DFT results

hydroxylated hexagonal La2O3(0001) surface at a coverage of 10.0 OH nm⁻², O atom (bonded to H and C, and to La of the surface; donating an H bond to O) of intact adsorbed hexafluoroacetylacetone (enol), 0.83 nm⁻² coverage by HSE06 ΔSCF on r²SCAN+rVV10 geometries (remark: not checked against measurements; one of several forms of this termination; the surface is metastable, as it has a lower form; a bond of the surface opens; a little less sure, as it converged slowly) => core-level O 1s binding-energy shift (relative to O bonded to H and C in gaseous Hhfac) -4.17 eV
monoclinic Ga2O3, Be–C complex (BeGa–CO), charge +3, on the Ga site with 6 O at 1.94 to 2.07 Å and the O site with 4 Ga at 1.87 to 2.07 Å, atom: O with 1 C at 1.30 Å and 1 Ga at 1.95 Å, 1.3 Å from the defect by r²SCAN ΔSCF (remark: such values missed their lab check) => core-level O 1s binding-energy shift (relative to the same site in the perfect crystal) 2.93 eV, core-level O 1s binding-energy shift (relative to the mean over O's sites in the perfect crystal) 2.70 eV, initial-state part of the O 1s shift (relative to the same site in the perfect crystal) 2.71 eV, final-state (screening) part of the O 1s shift (relative to the same site in the perfect crystal) 0.22 eV
a-InGaZnO (In:Ga:Zn = 2:3:1), O atom (neighbours Ga at 1.86 Å (which has 4 O), Ga at 1.91 Å (4 O), In at 2.10 Å (5 O); 1.48 Å from the defect) at an O vacancy (charge +2; the missing O was bonded to 1 In and 2 Ga; nearest metals Ga at 1.9 Å, In at 2.0 Å, Ga at 2.2 Å, In at 2.9 Å and Ga at 3.6 Å) by HSE06 ΔSCF on r²SCAN geometries (remark: not checked against measurements; a learned potential made the glass; includes a lasting rearrangement of the glass; without the cell's charged background, about 0.2 eV higher per unit of positive charge) => core-level O 1s binding-energy shift (relative to its element's mean in the defect-free film) 0.82 eV
a-ZrO2/a-Al2O3 stack, O atom (bonded to 4 Zr at 2.11 to 2.36 Å; 2.2 Å from the defect's centre; 5.9 Å into the amorphous ZrO2 from the interface) at an O vacancy (charge +1; spin moment 1 μB; 5.6 Å into the amorphous ZrO2 from the interface) in a stack by PBEsol ΔSCF on HSE06 geometries (remark: atoms' shifts narrowly missed their lab check; one small model of the interface; the mean of any spin-split line; includes a wider rearrangement of the stack) => core-level O 1s binding-energy shift (relative to the same atom without the defect) 0.11 eV